First-principles data

Calculations on monoclinic K2(BF4)F2 in Cm with r²SCAN+rVV10 (remark: the magnetic order is undecided) yield a total magnetic moment per atom of 0.00 μB/atom.
Calculations on tetragonal Sr2HfO4 (strontium hafnium oxide) in P4_2/ncm with DFT (r2SCAN) yield a total magnetic moment per atom of 0.00 μB/atom.
With r²SCAN+rVV10, we obtain for rhombohedral ScIn2Se4 (scandium indium selenide) in R-3m a total magnetic moment per atom of 0.00 μB/atom.
With DFT (r2SCAN), we obtain for hexagonal NiNb4Se8 (nickel niobium selenide) in P6_3/mmc a total magnetic moment per atom of 0.13 μB/atom.
Calculations on monoclinic Li7VAs4 (lithium vanadium arsenide) in C2/c with DFT (r2SCAN) yield a total magnetic moment per atom of 0.00 μB/atom.
Calculations on cubic MgHg7Cd24Se32 (magnesium mercury cadmium selenide) in P-43m with r²SCAN+rVV10 yield a total magnetic moment per atom of 0.00 μB/atom.
With r²SCAN+rVV10, we obtain for La2Zr2O7 in Fd-3m a total magnetic moment per atom of 0.00 μB/atom.
Calculations on tetragonal Er2Pd2Pt4B (erbium palladium platinum boride) in P4/mmm with DFT (r2SCAN) (remark: 4f moments left out) yield a total magnetic moment per atom of 0.00 μB/atom.
Calculations on tetragonal Zn32O15Se16S in I-4 with r²SCANh yield a total magnetic moment per atom of 0.00 μB/atom.
Calculations on ZnAlAsS in R3m with hybrid DFT (HSE06) yield a total magnetic moment per atom of 0.00 μB/atom.
Calculations on monoclinic BaPd(SeO3)2 in C2/c with hybrid DFT (HSE06) yield a total magnetic moment per atom of 0.00 μB/atom.
With r²SCANh, we obtain for rhombohedral Sr7Bi12MgO38 (strontium bismuth magnesium oxide) in R3 a total magnetic moment per atom of 0.00 μB/atom.
With DFT (r2SCAN), we obtain for monoclinic Ni3Si4 (nickel silicide) in C2/m a total magnetic moment per atom of 0.00 μB/atom.
With hybrid DFT (HSE06), we obtain for tetragonal CeGeO4 in I4_1/amd a total magnetic moment per atom of 0.00 μB/atom.
Calculations on orthorhombic CoTeO3 in Pnma with hybrid DFT (HSE06) yield a total magnetic moment per atom of 0.00 μB/atom.
Calculations on ZrS3 in P21/m with optB86b-vdW yield a total magnetic moment per atom of 0.00 μB/atom.
Calculations on rhombohedral Cs2Au3Sn2 intermetallic in R-3m with DFT (r2SCAN) yield a total magnetic moment per atom of 0.00 μB/atom.
With r²SCAN+rVV10, we obtain for FeSb3O7 in C2221 a total magnetic moment per atom of 0.00 μB/atom.
With B3LYP, we obtain for La16Bi16O47Se in P1 a total magnetic moment per atom of 0.00 μB/atom.
With DFT (r2SCAN), we obtain for Ge6SiO8 in F-43m a total magnetic moment per atom of 0.00 μB/atom.
With r²SCAN+U, we obtain for cubic Ca7Ce8Re8TlH48 in F-43m (remark: the magnetic order is undecided) a total magnetic moment per atom of 0.10 μB/atom.
Calculations on In5P3S3 in Cm with r²SCAN+rVV10 yield a total magnetic moment per atom of 0.00 μB/atom.
Calculations on orthorhombic ordered As2Te1.5S1.5 in Pmc2_1 with r²SCAN+rVV10 yield a total magnetic moment per atom of 0.00 μB/atom.
Calculations on hexagonal V2SiC in P6_3/mmc with DFT (r2SCAN) yield a total magnetic moment per atom of 0.00 μB/atom.